Simulation summary

Lu2Ru3Si5 in Ibam
functional: PET-OMat-S (machine-learned potential)
Hill shear modulus: 81.10 GPa
Hill Young's modulus EH: 208.3 GPa
Poisson's ratio νH in the Hill approximation: 0.284
polycrystalline P-wave velocity: 5.718 km/s
polycrystalline transverse sound velocity: 3.139 km/s
Debye temperature ΘD from the average sound velocity: 413.4 K

InN4Sc3 in R-3m
functional: SevenNet-0 (machine-learned potential)
Hill shear modulus: 88.27 GPa
Hill Young's modulus EH: 227.0 GPa
elastic constant C11: 313.8 GPa
elastic constant C12: 123.0 GPa
elastic constant C13: 104.4 GPa
elastic constant C33: 300.1 GPa

LaLiMgP2 in Pmmm
functional: SevenNet-0 (machine-learned potential)
remark: doubtful: it relaxed to a cell whose proportions differ from the given one's by over 8%
Hill shear modulus: 26.51 GPa
Hill Young's modulus EH: 69.31 GPa

CoHf2Ni3Si4 in C222
functional: SevenNet-l3i5 (machine-learned potential)
Hill shear modulus: 53.96 GPa
Hill Young's modulus EH: 148.5 GPa
Poisson's ratio νH in the Hill approximation: 0.376
polycrystalline P-wave velocity: 5.615 km/s
polycrystalline transverse sound velocity: 2.504 km/s
Debye temperature ΘD from the average sound velocity: 352.4 K

Mn2Pt3Ni3 in Pmmm
functional: MACE-MPA-0 (machine-learned potential)
Hill shear modulus: 95.03 GPa
Hill Young's modulus EH: 247.0 GPa

MnPb3Se2Te2 in Pm
functional: SevenNet-0 (machine-learned potential)
remark: not the ground state
Hill shear modulus: 14.85 GPa
Hill Young's modulus EH: 38.86 GPa
Poisson's ratio νH in the Hill approximation: 0.308
polycrystalline P-wave velocity: 2.745 km/s
polycrystalline transverse sound velocity: 1.445 km/s
Debye temperature ΘD from the average sound velocity: 151.8 K

Al2GaNP2 in Imm2
functional: PET-OMat-S (machine-learned potential)
Hill shear modulus: 57.18 GPa
Hill Young's modulus EH: 144.0 GPa

AsGa3InN3 in P3m1
functional: GFN1-xTB (tight binding)
Hill shear modulus: 30.72 GPa
Hill Young's modulus EH: 81.52 GPa
elastic constant C11: 118.7 GPa
elastic constant C12: 54.62 GPa
elastic constant C13: 53.42 GPa
elastic constant C33: 148.1 GPa

InO7ScZn4 in P6_3/mmc
functional: GGA-PBE
Hill shear modulus: 47.82 GPa
Hill Young's modulus EH: 128.2 GPa
elastic constant C11: 211.3 GPa
elastic constant C12: 125.0 GPa
elastic constant C13: 81.76 GPa

CoFe2MnPd8 in Pmm2
functional: MACE-MPA-0 (machine-learned potential)
Hill shear modulus: 72.82 GPa
Hill Young's modulus EH: 190.1 GPa

InGaAlSb3 in P3m1
functional: r2SCAN+D3(BJ)
Hill shear modulus: 28.21 GPa
Hill Young's modulus EH: 71.73 GPa
elastic constant C11: 92.77 GPa
elastic constant C12: 36.42 GPa
elastic constant C13: 24.82 GPa
elastic constant C33: 113.4 GPa

Ni2Ag3Cu11 in P3m1
functional: PET-OMat-S (machine-learned potential)
Hill shear modulus: 44.18 GPa
Hill Young's modulus EH: 119.5 GPa
elastic constant C11: 201.7 GPa
elastic constant C12: 117.4 GPa
elastic constant C13: 87.92 GPa
elastic constant C33: 220.9 GPa

GeHfO4 in P2_1/c
functional: MACE-MPA-0 (machine-learned potential)
Hill shear modulus: 98.11 GPa
Hill Young's modulus EH: 250.2 GPa
Poisson's ratio νH in the Hill approximation: 0.275
polycrystalline P-wave velocity: 6.349 km/s
polycrystalline transverse sound velocity: 3.538 km/s
Debye temperature ΘD from the average sound velocity: 525.3 K

AlGa4In3Sb8 in R3m
functional: DFT-LDA
remark: doubtful
Hill shear modulus: 19.34 GPa
Hill Young's modulus EH: 51.53 GPa
elastic constant C11: 76.03 GPa
elastic constant C12: 48.36 GPa
elastic constant C13: 28.64 GPa
elastic constant C33: 98.29 GPa

B2 AuY in Pm-3m
functional: PET-OMat-S (machine-learned potential)
Hill shear modulus: 26.44 GPa
Hill Young's modulus EH: 71.58 GPa
elastic constant C11: 111.4 GPa
elastic constant C12: 66.68 GPa
elastic constant C44: 29.57 GPa
Poisson's ratio νH in the Hill approximation: 0.354

Ag2GaSn in P-6m2
functional: PET-MAD-S 1.6 (machine-learned potential)
Hill shear modulus: 7.43 GPa
Hill Young's modulus EH: 21.47 GPa
elastic constant C11: 79.38 GPa
elastic constant C12: 58.79 GPa
elastic constant C13: 56.49 GPa
elastic constant C33: 94.38 GPa

W
functional: PET-MAD-S 1.6 (machine-learned potential)
Hill shear modulus: 125.8 GPa
Hill Young's modulus EH: 319.9 GPa
elastic constant C11: 410.2 GPa
elastic constant C12: 145.5 GPa
elastic constant C44: 121.5 GPa
Poisson's ratio νH in the Hill approximation: 0.272
measured: shear modulus 153 GPa (bcc), Young's modulus 410 GPa (wire), C11 501 GPa (cubic, single crystal, 293 K), C12 204.53 GPa (bcc, single crystal, 300 K, adiabatic), C44 160.7 GPa (single crystal, 298 K), Poisson's ratio 0.28 (wire)

FeSi-type RuSi in P2_13
functional: r²SCAN
Hill shear modulus: 113.6 GPa
Hill Young's modulus EH: 291.1 GPa
elastic constant C11: 323.6 GPa
elastic constant C12: 171.2 GPa
elastic constant C44: 148.5 GPa

AsGaIn2Sb2 in P3m1
functional: MACE-MPA-0 (machine-learned potential)
Hill shear modulus: 20.70 GPa
Hill Young's modulus EH: 54.01 GPa
elastic constant C11: 79.57 GPa
elastic constant C12: 32.08 GPa
elastic constant C13: 26.49 GPa
elastic constant C33: 85.76 GPa

SrAg2Al2 in I4/mmm
functional: PET-OMAD-S (machine-learned potential)
Hill shear modulus: 22.18 GPa
Hill Young's modulus EH: 59.29 GPa
elastic constant C11: 102.0 GPa
elastic constant C12: 21.15 GPa
elastic constant C13: 54.04 GPa
elastic constant C33: 84.16 GPa

MgO4Se in Cmcm, on the lattice of MnSeO4
functional: MACE-MPA-0 (machine-learned potential)
Hill shear modulus: 28.83 GPa
Hill Young's modulus EH: 68.43 GPa
Poisson's ratio νH in the Hill approximation: 0.187
polycrystalline P-wave velocity: 4.793 km/s
polycrystalline transverse sound velocity: 2.974 km/s
Debye temperature ΘD from the average sound velocity: 403.1 K

NaCl-type LaP
functional: PET-OMAD-S (machine-learned potential)
Hill shear modulus: 20.14 GPa
Hill Young's modulus EH: 54.96 GPa
elastic constant C11: 151.6 GPa
elastic constant C12: 25.64 GPa
elastic constant C44: 7.02 GPa

Sn2Ge2Se3Te in Pmmm
functional: PET-OMat-S (machine-learned potential)
Hill shear modulus: 25.58 GPa
Hill Young's modulus EH: 65.10 GPa

GeN8Si4Sn in Pm
functional: SevenNet-l3i5+D3(BJ) (machine-learned potential)
Hill shear modulus: 75.46 GPa
Hill Young's modulus EH: 196.9 GPa
Poisson's ratio νH in the Hill approximation: 0.305
Vickers hardness predicted by an empirical model: 11.39 GPa
polycrystalline P-wave velocity: 7.992 km/s
polycrystalline transverse sound velocity: 4.234 km/s

AlInSe3 in R32
functional: SevenNet-l3i5 (machine-learned potential)
Hill shear modulus: 18.13 GPa
Hill Young's modulus EH: 49.75 GPa
elastic constant C11: 98.81 GPa
elastic constant C12: 60.04 GPa
elastic constant C13: 42.81 GPa
elastic constant C33: 96.14 GPa

Cd2SeTe in P-4m2
functional: GGA-PBEsol
Hill shear modulus: 14.53 GPa
Hill Young's modulus EH: 39.46 GPa
total energy with respect to the R3m structure: -3.31 meV per atom

IrNi3Si4 in Pm
functional: GFN1-xTB (tight binding)
remark: doubtful: it relaxed to a cell whose proportions differ from the given one's by over 8%
Hill shear modulus: 41.79 GPa
Hill Young's modulus EH: 111.4 GPa
Poisson's ratio νH in the Hill approximation: 0.333
polycrystalline P-wave velocity: 4.881 km/s
polycrystalline transverse sound velocity: 2.441 km/s
Debye temperature ΘD from the average sound velocity: 336.5 K

bct C in I4/mmm
functional: GGA-PBE
Hill shear modulus: 409.2 GPa
Hill Young's modulus EH: 907.0 GPa
elastic constant C11: 897.2 GPa
elastic constant C12: 162.2 GPa
elastic constant C13: 52.89 GPa
measured: C (diamond, Fd-3m): shear modulus 536 GPa (Voigt average of single-crystal constants), Young's modulus 1000 GPa (type IIa)

GeSi in P3m1
functional: DFT-LDA
Hill shear modulus: 60.28 GPa
Hill Young's modulus EH: 146.5 GPa
elastic constant C11: 176.3 GPa
elastic constant C12: 48.93 GPa
elastic constant C13: 29.41 GPa

zinc blende SZn in F-43m
functional: GGA-PBEsol
Hill shear modulus: 35.05 GPa
Hill Young's modulus EH: 91.69 GPa
elastic constant C11: 108.0 GPa
elastic constant C12: 65.30 GPa
elastic constant C44: 48.85 GPa
measured: shear modulus 33 GPa (cubic, 293 K, polycrystal average from single-crystal data), Young's modulus 74.5 GPa (zinc blende), C11 108 GPa (cubic, single crystal, 298 K), C12 64.6 GPa (cubic), C44 45.1 GPa (cubic, single crystal, 298 K, adiabatic)

Li2PtO2 in Immm
functional: MACE-MPA-0 (machine-learned potential)
Hill shear modulus: 44.41 GPa
Hill Young's modulus EH: 116.2 GPa
Poisson's ratio νH in the Hill approximation: 0.308
polycrystalline P-wave velocity: 4.675 km/s
polycrystalline transverse sound velocity: 2.463 km/s
Debye temperature ΘD from the average sound velocity: 369.4 K

CdMgO4Zn2 in R3m
functional: SevenNet-0 (machine-learned potential)
Hill shear modulus: 30.89 GPa
Hill Young's modulus EH: 84.95 GPa
elastic constant C11: 164.2 GPa
elastic constant C12: 84.97 GPa
elastic constant C13: 80.15 GPa
elastic constant C33: 202.9 GPa